Simulation summary

formula, case, method, remark, result
monoclinic HfO2(-111) hydroxylated to 2.3 bridged and 2.3 terminal OH groups/nm², "Cl atom (in Cl5W; bonded to W; Cl-W 2.28 Å; one of 2 alike) of reacted WCl6 (split into Cl5W (on Hf and O) and Cl (on Hf)), coverage 0.76 per nm²", r2SCAN on r2SCAN+rVV10 geometries, other products may be lower, Bader charge of Cl (ground state) -0.42 e; range of the initial-state Cl 2p3/2 shifts over the like atoms (highest less lowest) 0.35 eV
"(2×2)-O/Ru(0001) (0.25 ML, hcp hollow)", "Cl atom (in Cl3Si; bonded to Si, and to Ru of the surface; one of 4 alike) of the adsorbed product of the step Si2Cl6 → SiCl3* + SiCl3* (SiCl3 = trichlorosilyl), coverage 0.99 per nm²", r2SCAN on r2SCAN+rVV10 geometries, the product may have lower forms, "Bader charge of Cl (ground state) -0.70 e; Bader charge of Cl (with the core hole, counting its charge) -0.09 e; adsorbate's gain of Bader electrons with the core hole (which overstates the charge transfer) 0.66; range of the initial-state Cl 2p3/2 shifts over the like atoms (highest less lowest) 0.43 eV"
clean Cu(100), "Cl atom (in Cl5Si2; bonded to Si, and to Cu of the surface; Cl-Si 2.17 Å, Cl-surface Cu 2.55 Å) of reacted Si2Cl6 (split into Cl5Si2 (on Cu) and Cl (on Cu)), coverage 0.99 per nm²", r2SCAN on r2SCAN+rVV10 geometries, other products may be lower, "Bader charge of Cl (ground state) -0.72 e; Bader charge of Cl (with the core hole, counting its charge) -0.09 e; adsorbate's gain of Bader electrons with the core hole (which overstates the charge transfer) 0.62"
"chlorinated rutile TiO2(110), with 2.6 terminal Cl and 2.6 bridging Cl per nm²", "surface Cl atom (bonded to Cl and Ti; 0.1 Å above the adsorbate-free surface's top heavy atom) beside reacted F2 (split into 2 × F (on Ti)), coverage 0.87 per nm²", r2SCAN on r2SCAN+rVV10 geometries, "other products may be lower; less sure, as electrons probably drifted into a level that the hole pulls down", "Bader charge of Cl (with the core hole, counting its charge) 0.32 e"